Simulation summary

Task: estimate the HSE06 result for HgZnSSe (space group P3m1) (+1% biaxial strain in the (0001) plane).
Answer: computed band gap 0.82 eV

Task: estimate the GFN1-xTB (tight binding) result for 2H-GaP (biaxial ε∥ = +1.5%, (10-10) plane).
Answer: energy relative to the unstrained cell 4.395 meV/atom and mean in-plane stress, positive in tension 2.041 GPa

Q: What does MACE-MPA-0 (machine-learned potential) give for SrP3 (space group C2/m)?
A: The lowest optical phonon at the zone centre (negative if imaginary) is 71.23 cm⁻¹.

Q: What does PBEsol give for Ir2AuZn3 (space group P4/mmm)?
A: The resistivity times mean free path, ρλ (in the basal plane) is 11.27 10⁻¹⁶ Ω m², the resistivity times mean free path, ρλ (along c) is 20.66 10⁻¹⁶ Ω m² and the Poisson's ratio (Hill average) is 0.350.

Q: What does PET-MAD-S 1.6+D3(BJ) (machine-learned potential) give for GaAlAsSb (space group Pmc2_1)?
A: The volume is 25.5 Å³ per atom.

Q: What does r²SCAN give for Ca2Cu4Te3Se (space group Cm)?
A: The mean distance from the Te site to its 4 nearest neighbours is 2.645 Å.

Task: estimate the vdW-DF-cx result for Ir5Si (space group Cmmm) (on the lattice of Co5Si).
Answer: density of states within about 0.2 eV of the Fermi level 0.520 states/eV per atom

Task: estimate the HSE06 result for Cs2K2AgAuSb2 (space group P-1) (remark: doubtful: it includes the strain energy of another functional's geometry).
Answer: energy of mixing from CsKAgSb and CsKAuSb in the P21/m structure -0.785 meV/atom

Task: estimate the HSE06 result for MgAl2O4 spinel (space group Fd-3m) (-1.5% uniaxial strain along [111]).
Answer: computed band gap 7.21 eV

Task: estimate the optB88-vdW result for TeSe2 (space group R-3m).
Answer: volume 29.2 Å³ per atom

Task: estimate the rev-vdW-DF2 result for MgSiO3 (space group Pmma).
Answer: energy of formation -2.92 eV per atom
As measured, MgSiO3 (phase not stated) has a formation enthalpy of -1548 kJ/mol, or -3.2098 eV/atom (298 K).

Q: What does SevenNet-l3i5 (machine-learned potential) give for BiSbOSe2 (space group Cmc2_1)?
A: The highest zone-centre vibration of the computed cell is 401.3 cm⁻¹.

Task: estimate the r²SCAN result for AuCuGa2O4 (space group P-6m2) (P = 4 GPa).
Answer: volume 11.2 Å³ per atom

Task: estimate the HSE06 result for CaMnCoP2 (space group I-4m2).
Answer: computed band gap 0.00 eV

Task: estimate the PBEsol result for MgSn4Se5 (space group R-3m) (-1% biaxial strain in the (0001) plane).
Answer: lowest optical phonon at the zone centre (negative if imaginary) 42.12 cm⁻¹

Task: estimate the HSE06 result for full-Heusler Co2FeAl (under uniaxial strain of -2.4% in the [001] direction) (remark: without LO-TO splitting).
Answer: top optical phonon 362 cm⁻¹

Task: estimate the PBEsol result for HfZrZnAg (space group P4mm).
Answer: energy of formation -0.14 eV per atom

Q: What does r²SCAN give for SnPt3O8 (space group C2/m)?
A: The volume is 11.2 Å³ per atom.

Q: What does PET-OMat-S (machine-learned potential) give for Co7In (space group Fm-3m)?
A: The lowest optical phonon at the zone centre (negative if imaginary) is 47.50 cm⁻¹.

Task: estimate the r²SCAN result for CaLuNO (space group Pmma).
Answer: energy of formation -2.45 eV per atom

Q: What does rVV10 give for Au2N2C2SO (space group Pm) (on the lattice of Ag2N2C2SO)?
A: The lowest optical phonon at the zone centre (negative if imaginary) is 56.15 cm⁻¹.

Task: estimate the PET-MAD-S 1.6 (machine-learned potential) result for K3F2Cl (space group P-3m1).
Answer: energy of formation -2.70 eV per atom

Q: What does optB86b-vdW give for TiRu7 (space group P-6m2)?
A: The volume is 13.8 Å³ per atom.

Task: estimate the AFQMC result for AlBAs2 (space group P-4m2).
Answer: cohesive energy 4.071 eV/atom

Q: What does PET-MAD-S 1.6+D3(BJ) (machine-learned potential) give for HfTi3Ge2C6 (space group P3m1)?
A: The lowest optical phonon at the zone centre (negative if imaginary) is 50.24 cm⁻¹, the mean lattice thermal conductivity at 300 K is 46.01 W/(m K), the lattice thermal conductivity across the c axis at 300 K is 63.12 W/(m K), the lattice thermal conductivity along the c axis at 300 K is 11.78 W/(m K) and the mean lattice thermal conductivity at 300 K with a single isotope of each element is 58.99 W/(m K).

Task: estimate the PET-OMAD-S (machine-learned potential) result for MgHfZrIn (space group P2/m).
Answer: highest zone-centre vibration of the computed cell 265.0 cm⁻¹ and energy of mixing from MgZr2In and MgHf2In in the P4/mmm structure -3.254 meV/atom

Task: estimate the PBEsol result for Cu2CdSnSe3Te (space group Cm) (-1.5% biaxial strain in the (010) plane, other dimensions held).
Answer: lowest optical phonon at the zone centre (negative if imaginary) 38.87 cm⁻¹

Task: estimate the GFN1-xTB (tight binding) result for ordered GaAs0.8Sb0.2 (space group I-4m2) (remark: without LO-TO splitting).
Answer: top optical phonon 240 cm⁻¹

Q: What does rVV10 give for ZrTa3Si3GeTe4 (space group Cm)?
A: The energy of formation is -0.35 eV per atom.

Task: estimate the PET-OMAD-S+D3(BJ) (machine-learned potential) result for AlGa3P2Sb2 (space group C2).
Answer: shear modulus (Hill average) 36.68 GPa, Young's modulus (Hill average) 93.21 GPa, highest zone-centre vibration of the computed cell 434.6 cm⁻¹, energy of mixing from Al2PSb and Ga2PSb in the I-42d structure 3.473 meV/atom, Poisson's ratio (Hill average) 0.271 and Vickers hardness (empirical estimate) 5.539 GPa

Task: estimate the SevenNet-l3i5 (machine-learned potential) result for AgLiHgSiS4 (space group I-4).
Answer: bulk modulus 44 GPa

Task: estimate the HSE06 result for ordered Ba0.5Sr0.5Te (space group P4/mmm) (P = 1 GPa).
Answer: computed smallest direct gap 2.333 eV